At the r2SCAN level, an O atom (bonded to 4 In at 2.10 to 2.28 Å) in amorphous In-Ga-Zn oxide (In:Ga:Zn = 2:1:1) (defect-free, quenched sample 4) (remark: such values missed their lab check; a learned potential made the glass) shows a quadrupole coupling C_Q of ¹⁷O of 3.72 MHz and a field-gradient asymmetry η of 0.33. According to r2SCAN, an O atom (bonded to 1 In and 2 Ga; 3.76 Å from the defect) at interstitial H (charge -1; as H on metal; nearest metals Ga at 1.7 Å, Ga at 1.8 Å, Ga at 2.3 Å, Ga at 2.8 Å and In at 3.3 Å) in In-Ga-O in the amorphous phase (In:Ga at. ratio 1:5) (remark: such values missed their lab check; a learned potential made the glass; usually not the lowest form at this charge) has a quadrupole coupling C_Q of ¹⁷O of 3.86 MHz and a field-gradient asymmetry η of 0.34. At the LAK on r2SCAN geometries level, an O atom (bonded to 2 In, 1 Ga and 1 Zn; 3.51 Å from the defect) at interstitial H (charge +1; as a hydroxyl; nearest metals Ga at 2.6 Å, Zn at 2.6 Å, Ga at 2.6 Å, Ga at 2.9 Å and Ga at 3.3 Å) in amorphous In-Ga-Zn oxide (In:Ga:Zn = 2:3:1) (remark: such values missed their lab check; a learned potential made the glass) shows a quadrupole coupling C_Q of ¹⁷O of -2.63 MHz. According to LAK on r2SCAN geometries, an O atom (bonded to 2 In, 1 Ga and 1 Zn; 3.33 Å from the defect) at an O vacancy (charge 0; the missing O was bonded to 2 In and 2 Zn; nearest metals Zn at 1.7 Å, In at 1.8 Å, In at 2.5 Å, Zn at 2.6 Å and Zn at 3.5 Å) in amorphous In-Ga-Zn oxide (In:Ga:Zn = 1:1:2) (remark: such values missed their lab check; a learned potential made the glass) has a quadrupole coupling C_Q of ¹⁷O of 4.61 MHz. At the LAK on r2SCAN geometries level, an O atom (bonded to 1 In, 1 Ga and 2 Zn; 3.87 Å from the defect) at interstitial H (charge -1; as H on metal; nearest metals Ga at 1.6 Å, Zn at 2.1 Å, Ga at 2.7 Å, Ga at 3.1 Å and Ga at 3.2 Å) in amorphous In-Ga-Zn-O (In:Ga:Zn = 1:2:1) (remark: such values missed their lab check; a learned potential made the glass; usually not the lowest form at this charge; includes a lasting rearrangement of the glass) shows a quadrupole coupling C_Q of ¹⁷O of -2.42 MHz. At the LAK on r2SCAN geometries level, an O atom (bonded to 3 In and 1 Zn; 2.85 Å from the defect) at interstitial H (charge +1; as a hydroxyl; nearest metals Zn at 2.5 Å, Ga at 2.5 Å, In at 2.6 Å, In at 2.8 Å and In at 2.9 Å) in amorphous In-Ga-Zn oxide (In:Ga:Zn = 3:1:2) (remark: such values missed their lab check; a learned potential made the glass) shows a quadrupole coupling C_Q of ¹⁷O of 1.48 MHz. According to LAK on r2SCAN geometries, an O atom (bonded to 1 In, 1 Ga and 1 Zn; to 1 In, 1 Ga and 2 Zn without the defect; 1.59 Å from the defect) at interstitial H (charge -1; as a hydroxyl; nearest metals Zn at 2.4 Å, Zn at 2.5 Å, Zn at 2.7 Å, In at 3.2 Å and Ga at 3.3 Å) in a-InGaZnO₄ (low density, 5.53 g/cc) (remark: such values missed their lab check; a learned potential made the glass; it may ionize in a larger cell; metals trap two of the electrons, and in HSE06 such forms are almost never as stable as charge +1; includes a lasting rearrangement of the glass) has a quadrupole coupling C_Q of ¹⁷O of -2.48 MHz. According to r2SCAN, an O atom (bonded to 3 In and 1 Zn; 3.17 Å from the defect) at interstitial H (charge +1; as a hydroxyl; nearest metals Zn at 2.4 Å, In at 2.5 Å, Zn at 2.5 Å, In at 2.6 Å and In at 2.6 Å) in amorphous In-Ga-Zn-O (In:Ga:Zn = 4:2:3) (remark: such values missed their lab check; a learned potential made the glass) has a quadrupole coupling C_Q of ¹⁷O of -3.74 MHz and a field-gradient asymmetry η of 0.20. At the LAK on r2SCAN geometries level, an O atom (bonded to 3 In and 1 Zn at 2.02 to 2.24 Å) in amorphous In-Ga-Zn-O (In:Ga:Zn = 5:1:3) (defect-free, quenched sample 4) (remark: such values missed their lab check; a learned potential made the glass) shows a quadrupole coupling C_Q of ¹⁷O of 1.28 MHz. At the HSE06 on r2SCAN geometries level, an O atom (bonded to 1 In and 2 Zn; 3.26 Å from the defect) at an O vacancy (charge 0; the missing O was bonded to 1 In and 3 Zn; nearest metals Zn at 1.7 Å, Zn at 1.9 Å, In at 2.2 Å, Zn at 2.4 Å and Zn at 3.1 Å) in In-Zn-O in the amorphous phase (In:Zn at. ratio 1:3) (remark: such values missed their lab check; a learned potential made the glass; it may ionize in a larger cell) shows a quadrupole coupling C_Q of ¹⁷O of 3.72 MHz. At the r2SCAN level, an O atom (bonded to 1 Ga and 3 Zn; 3.43 Å from the defect) at an O vacancy holding one H (charge -1; as H on metal; the missing O was bonded to 4 Zn; nearest metals Zn at 1.5 Å, Zn at 1.7 Å, In at 2.1 Å, Zn at 2.7 Å and Zn at 3.3 Å) in amorphous In-Ga-Zn oxide (In:Ga:Zn = 1:1:4) (remark: such values missed their lab check; a learned potential made the glass; it may ionize in a larger cell; metals trap two of the electrons, and in HSE06 such forms are almost never as stable as charge +1) shows a quadrupole coupling C_Q of ¹⁷O of -2.21 MHz and a field-gradient asymmetry η of 0.56. At the r2SCAN level, an O atom (bonded to 1 Ga and 2 Zn; 3.94 Å from the defect) at interstitial H (charge -1; as H on metal; nearest metals Ga at 1.6 Å, Zn at 2.0 Å, Zn at 2.8 Å, Zn at 2.9 Å and Zn at 3.1 Å) in amorphous Ga-Zn oxide (Ga:Zn = 1:5) (remark: such values missed their lab check; a learned potential made the glass; usually not the lowest form at this charge; includes a lasting rearrangement of the glass; the sign means little, as η is near 1) shows a quadrupole coupling C_Q of ¹⁷O of -4.41 MHz and a field-gradient asymmetry η of 0.97.